Calculated properties

dissociation of adsorbed Al(CH₃)₂Cl into adsorbed Al(CH₃)₂ and Cl on CH₃-precovered Al/Sc-terminated Al₃Sc(111) (8.6 CH₃/nm²), 1.16 nm² of surface per periodic cell by harmonic transition-state theory on RPBE//rev-vdW-DF2 (remark: may be too fast, as any rise to the separated fragments isn't counted; the reactant is unbound in this method, so this means little) → log10 k_fwd (s⁻¹) at 200 °C -10.0, log10 k_fwd (s⁻¹) at 300 °C -6.3, log10 k_fwd (s⁻¹) at 400 °C -3.6
the reaction Hf(CH3O)(CH3)* → Hf(CH3)* + CH3O* on Hf/N-terminated HfN(100) by rev-vdW-DF2 (remark: this method puts whole depositions too far uphill) → ΔE of reaction with adsorbates at infinite separation 1.18 eV